According to GGA-PBE, a (100)-oriented surface of Hf2Pd in I4/mmm, #139 (9.8 Å film) (remark: doubtful: it includes the strain energy of another functional's geometry) has an E_surf of 2.0 J/m².